Simulation summary

## RbLi3Sc2Sb2Te2 in R3m
HSE results
calculated smallest direct gap: 1.60 eV
calculated band-gap energy (incl. SOC): 0.75 eV

## PtSnGe in P2_1
r²SCAN results
bulk modulus B: 96 GPa

## RbPbCl3 in Pnma
GGA-PBEsol results
magnetization M: 0.00 Bohr magnetons per atom

## Ba3MgAu5 in P-62m
r²SCAN results
formation energy from the elements: -0.75 eV per atom

## GeSi7 in R-3m
r²SCAN results
average volume per atom: 20.4 Å3/atom

## Ni8Al2Si in P4/mmm, (001) face
r²SCAN results
E_surf: 2.32 J m⁻²

## KRhSe2 in R-3m
G0W0 with spin-orbit coupling results
calculated E_gap: 1.43 eV

## ZnBeAlSi2N5 in P1
r²SCAN results
density: 3.96 g/cc
cohesive energy: 5.45 eV per atom

## Ni3CoTe8 in P-3m1
r²SCAN+rVV10 results
density: 7.71 g/cc
formation energy with respect to competing phases: 9 meV per atom
cohesive energy: 3.54 eV per atom
Fermi-level density of states: 0.55 per eV per atom

## Rb6C32Te9 in Pmm2
r²SCAN+rVV10 results
formation energy from the elements: -0.24 eV per atom

## BiMg2AlMo6O24 in R3
r²SCAN results
density: 3.53 g/cc
formation energy with respect to competing phases: 42 meV per atom
cohesive energy: 5.45 eV per atom

## MgAl2Se4 in I-4
r²SCAN+rVV10 results
average volume per atom: 25.1 Å3/atom

## Nb2AlSiAs2 in P-4m2
r²SCAN results
formation energy from the elements: -0.56 eV per atom

## CsLa3SnTe3 in Pmmn
r²SCAN+rVV10 results
shear elastic modulus: 20 GPa
Young's modulus E: 51 GPa

## Ti2Sb2O in I4/mmm
r²SCAN results
average volume per atom: 21.2 Å3/atom

## Ni5OF8 in C2/m, (10-1) surface
the study of adsorption in HSE06+D4 (starting from r²SCAN's structures) results
HSE06-D4 adsorption energy of CO: -0.79 eV

## wurtzite InN, (20-21) face
r²SCAN+rVV10 results
E_surf: 1.92 J m⁻²

## Zr12Pb5C8 in P6_3/mmc
GGA-PBEsol results
magnetization M: 0.00 Bohr magnetons per atom

## V7Ru8Ga7 in Cmmm
DFT-LDA results
magnetization M: 0.00 Bohr magnetons per atom

## Ga2Si2O7 in P2_1/c, carriers: electrons
HSE results
HSE06 minimum same-k energy spacing from the lowest conduction band to the next near the conduction band minimum (up to 5 eV): 1.66 eV

## CsY3Ru8Ge4Si2As2 in P4mm
r²SCAN results
magnetization M: 0.00 Bohr magnetons per atom

## CsBaHfTaO6 in Cmcm
r²SCAN results
density: 7.73 g/cc
formation energy with respect to competing phases: 42 meV per atom
cohesive energy: 6.62 eV per atom

## Ca2NiAu in Pmma
r²SCAN results
shear elastic modulus: 20 GPa
Young's modulus E: 53 GPa

## rutile GeO2 in P4_2/mnm, Ga_{Ge}
r²SCAN, against HSE06's band edges results
dopant acceptor level above the VBM: 0.66 eV
energy separation between the deepest defect level and the nearest band edge: 0.66 eV